DFT results

Task: estimate the r²SCAN result for AlYCO(21-30) surface (space group P6_3mc, hexagonal).
Answer: surface energy 1.6 J/m2

Task: estimate the r²SCAN result for NiAs-type vanadium monotelluride(21-30) surface.
Answer: surface energy 1.1 J/m2

Task: estimate the r²SCAN result for Ni5Si(131) surface (space group Cmmm, orthorhombic).
Answer: surface energy 2.0 J/m2

Task: estimate the r²SCAN result for Co2ReWB2(001) surface (space group Pmn2_1, orthorhombic) (ISPIN = 1).
Answer: surface energy 3.6 J/m2

Q: What does r2SCAN+rVV10 give for the (110) surface of Sc4As3 (space group I4/mmm)?
A: The surface energy is 1.1 J/m2.

Task: estimate the r²SCAN result for MnTi3Zr3Sb2(11-21) surface (space group P-62m, hexagonal).
Answer: surface energy 1.6 J/m2

Task: estimate the r²SCAN result for CuAl2-type iron digermanide(312) surface.
Answer: surface energy 1.2 J/m2

Q: What does r²SCAN give for Fe2AsSe3(001) surface (space group Pm, monoclinic)?
A: The surface energy is 0.8 J/m2.